Simulation summary

formula  symmetry  system  functional  calculated band gap [eV]  experiment
orthorhombic K3TaNb2O9  #38  under biaxial strain of +4.5% in the (100) plane, other dimensions fixed  r2SCAN  3.0  -
trigonal AlBN2  #156  -  LDA  0.2  -
orthorhombic PbO  #31  +0.75% (010) biaxial strain  HSE06@PBE  2.6  unstrained PbO (phase not stated): band gap = 1.9 eV (298 K)
Sb2S3  -  2D form, isotropic in-plane strain of +2.4%  HSE06@PBE  1.8  -